Computed values

## Sr2PO3N (Pnma)
r2SCAN results
bulk modulus: 88 GPa

## Y4MgPdZn2 (R-3m, #166)
r2SCAN results
bulk modulus: 64 GPa